Calculated properties

With transition-state theory on rev-vdW-DF2//r²SCAN+rVV10, we obtain for the reaction O-[C4H12NSi]* + HfCpCl3 → O-Hf(C5H5)Cl2* + [C4H12NSi]Cl (HfCpCl3 = trichloro(cyclopentadienyl)hafnium) at a full inhibitor layer of bis(dimethylamino)dimethylsilane (bound by SiMe2(NMe2)2 + H* → SiC4H12N* + C2H7N; 2.1 per nm²), less one molecule per cell, on amorphous SiO2 with 4.1 OH per nm² (1.45 nm² cell, gas at 10 Pa) (remark: not checked against measurements; one patch of a glass that a learned potential made; the reference layer relaxed to a lower form; the slab has a lower form; with estimated vibrations) a log10 k_fwd (k_fwd in s⁻¹, adsorbed reactant) at 250 °C of -4.4.